{"compound": "V₅Mo(010) surface", "space_group": "C2/m, #12", "system": "8.5 Å thick layer", "method": "r2SCAN+rVV10", "DOS near E_F (about ±0.2 eV) [states/eV per atom]": 1.259}
{"compound": "V₄Al₅(001) surface", "space_group": "I4/mmm, #139", "system": "5.3 Å thick layer", "method": "v2-sregTM", "DOS near E_F (about ±0.2 eV) [states/eV per atom]": 0.954}
{"compound": "YPt3As", "space_group": "I4mm", "system": "(100) surface, 4.0 Å film", "method": "r2SCAN+SOC", "remark": "doubtful", "DOS near E_F (about ±0.2 eV) [states/eV per atom]": 0.578}
{"compound": "CaAgCuSi₂", "system": "(100) slab, approximately 8 Å thick, with Zn on the outermost Ag sites", "method": "PBEsol", "DOS near E_F (about ±0.2 eV) [states/eV per atom]": 0.373}
{"compound": "La₂PdIn₂(010) surface", "space_group": "C2/m, #12", "system": "8.0 Å thick layer", "method": "r²SCAN", "DOS near E_F (about ±0.2 eV) [states/eV per atom]": 0.752}
{"compound": "TiAg₂Cu₃Al₄(010) surface", "space_group": "Cm, #8", "system": "4.1 Å thick layer", "method": "WC", "DOS near E_F (about ±0.2 eV) [states/eV per atom]": 0.592}
{"compound": "La₄AgZn₂Al", "space_group": "R3̄m, #166", "method": "r²SCAN", "DOS near E_F (about ±0.2 eV) [states/eV per atom]": 0.945}
{"compound": "Ta₃Nb₂Au", "space_group": "P4/mmm, #123", "method": "r²SCAN", "DOS near E_F (about ±0.2 eV) [states/eV per atom]": 0.881}
{"compound": "Ti3TaAl2C2", "space_group": "P3m1", "system": "(11-20) surface, 4.6 Å film", "method": "PBEsol", "DOS near E_F (about ±0.2 eV) [states/eV per atom]": 0.757}
{"compound": "Ta₇Mo(112̄0) surface", "space_group": "R3̄m, #166", "system": "6.9 Å thick layer", "method": "r²SCAN", "DOS near E_F (about ±0.2 eV) [states/eV per atom]": 1.190}
{"compound": "CaMgAuIn", "space_group": "C2/m", "method": "HSE06", "DOS near E_F (about ±0.2 eV) [states/eV per atom]": 0.357}
{"compound": "LaZrPd₂", "space_group": "P4/mmm, #123", "method": "TM", "DOS near E_F (about ±0.2 eV) [states/eV per atom]": 0.981, "average electron speed at the Fermi level [10⁵ m/s]": 3.715}